HSE06 at r2SCAN's lattice gives a substitutional Be impurity at the Ga site in β-Ga2O3 (space group C2/m, monoclinic) (charge 0, at a 4-fold site of Ga, Cs symmetry, atom: the defect's Be, with 4 O as neighbours) a highest local vibrational mode (LVM) frequency with only this atom allowed to move of 754 1/cm.
rev-vdW-DF2//r2SCAN+rVV10 predicts that the reaction C2H2(g) → C2H2* (addition to dangling bonds; one C atom bonds to each site) at two top atoms that face each other across a trough (bare Ge and bare Ge) on hydrogen-passivated silicon (110) surface outside the reaction site (surface supercell of 1.25 nm²) (remark: not checked against measurements) has a reactant adsorption energy (negative if bound) of -0.15 eV and a ΔE_rxn from the separated reactants to the product of -2.13 eV.
detailed balance with unit sticking on RPBE//rev-vdW-DF2 predicts that Cu(hfac)2 adsorbed on Al/Cu-terminated θ-CuAl2(101) (hfac: hexafluoroacetylacetonate) (remark: the same calculation in rev-vdW-DF2 missed its lab check on binding energies; a bond is so stretched that an adsorbate may be little more than its pieces; some starts fell apart, so it may be short-lived) has a log10 k_des (s⁻¹) at 200 °C of 1.4, a log10 k_des (s⁻¹) at 300 °C of 4.3 and a log10 k_des (s⁻¹) at 400 °C of 6.3.
DD-PBE0 on HSE06 geometries predicts that the vacancy-In pair (V_{N}–In_{Ga}) in wurtzite GaN (charge 0, spin 1/2, about Cs symmetry, nucleus: Ga with 3 N at 1.93 to 1.97 Å, 3.32 Å from the atom with the most spin, mean of 2 alike) has a CQ(⁶⁹Ga) of 34.8 MHz and a site spin magnetisation (Voronoi-cell integration) of 0.126 electrons.
rev-vdW-DF2//r2SCAN+rVV10 gives the reaction O-H* + O-La(OH)2* → (O)2La(OH)* + H2O (condensation; following O-H* + LaCp3 → O-La(C5H5)2* + CpH and then O-La(C5H5)2* + H2O → O-La(C5H5)(OH)* + CpH and then O-La(C5H5)(OH)* + H2O → O-La(OH)2* + CpH; the grafted La is bonded to one O and two OH of the surface) on hydroxylated α-Al2O3(0001) slab carrying 15.3 bridging OH groups per square nanometre (simulation cell of area 1.37 nm²) (remark: not checked against measurements) a reaction energy ΔE with the products at infinite separation of 1.49 eV, a reaction energy to the infinitely separated products, at the most favorable site found of 1.28 eV, an energy of reaction to the adsorbed products, without desorption of 0.49 eV and a ΔE for desorption of the volatile product of 1.00 eV.
RPBE + defect scattering theory gives interstitial Mo next to a vacancy of Co in CoSi2 (space group Fm-3m) (in a hole beside the vacant site) (remark: not checked against measurements) a residual resistivity per atomic percent in the dilute limit of 23.9 μΩ cm per at.%.
r2SCAN meta-GGA gives diffusion of Si-site P via Si vacancies in 3C-SiC (space group F-43m, cubic) (path: the lowest for long-range travel, charge 0) (remark: a rival form or path lies close; not checked against measurements) a ΔP_min, lowest principal value of the transition-state elastic dipole tensor less the orientational average of the ground-state one (P > 0 for expansion) of 1.4 eV, an intermediate principal value of the saddle-point elastic dipole tensor relative to the orientation-averaged ground state (positive = expansive) of 14.0 eV and a ΔP_max, largest principal elastic dipole of the transition state after subtracting the orientation-averaged ground-state dipole (positive for dilatation of the crystal) of 24.0 eV.
rev-vdW-DF2 gives the band of the symmetric C-F stretch of CF bonded to C and two F (mixed with the skeletal bend at C bonded to C and two O; C-C stretch of C bonded to C and two O; one mode per cell) at the reacting site after the step OH* + CF3COOH → O2CCF3* + H2O on hydroxylated monoclinic HfO2(-111), with 2.3 terminal OH and 2.3 bridging OH per nm² (1.3 nm² cell) (remark: such values missed their lab check in r2SCAN+rVV10; the product may have lower forms) a harmonic frequency of 823 1/cm.
r2SCAN meta-GGA predicts that Sn at the Σ3 symmetric tilt GB (coherent twin, plane (112), axis [1-10]) in bcc W (solute in place of W, solute density per area 2.71 nm⁻²) has a min. Sn-W interatomic distance, d_min of 2.76 angstrom, a QTAIM (Bader) atomic charge of the Sn solute of -0.06 e and a dilation normal to the GB plane relative to the clean GB of 0.05 angstrom.
r2SCAN on r2SCAN+rVV10 geometries gives an Al atom (bonded to 3 Cl, and to O of the surface) of intact adsorbed AlCl3 on AlN(10-10) with 1 ML of OH on Al and 1 ML of H on N (1 ML = one per top-layer atom of that element) (coverage = 1.08/nm2) (remark: the surface is metastable, as it has a lower form; a bond of the surface opens) a ground-state q_Bader(Al) of 2.42 e, a Bader charge on core-ionised Al, counting the hole's positive charge of 2.68 e and a Bader electron gain ΔN of the adsorbate in response to core ionization (overestimates the transferred charge) of 0.19.
DD-RSH-CAM gives a Ti interstitial in Ge4SeS3 (space group P-1, triclinic) (alloy with ordered site occupancies) (remark: this charge state isn't settled) a distance between Ti and its nearest neighbor S in the +3 charge state of 2.38 angstrom, a distance between Ti and its nearest neighbor S in the +1 charge state of 2.39 angstrom, a distance between Ti and its nearest neighbor S in the -1 charge state of 2.40 angstrom and a distance between Ti and its nearest neighbor S in the -2 charge state of 2.53 angstrom.
B3LYP-D4/C-PCM gives the TS2 structure on the Zn–Se cleavage pathway of Zn(OH)(H2O)2-SeH (a molecular model of ZnSe) reacting with H3PO4 in water (3 further explicit waters, etchant at 1 mol/L, a path on which the metal first binds the new group; at this point: Zn-Se breaks) a d(Zn–Se) for the bond to the leaving group of 3.440 angstrom and a magnitude of the imaginary wavenumber of 45 1/cm.